First-principles data

We ran DFT-HSE06 on a silicon-on-yttrium substitution neighboring a germanium-on-yttrium substitution in cubic Y2O3 (remark: the host may rearrange around Ge_Y–Si_Y(+4)) and found that its M_tot (q = +4) is 2 μB. When the hydrogen interstitial in hexagonal Ga2S3 in P61 (under the most favorable growth conditions for the defect) is calculated with r2SCAN with HSE06 band edges, the formation energy ΔEf with the Fermi level at the center of the bandgap is 1.12 eV.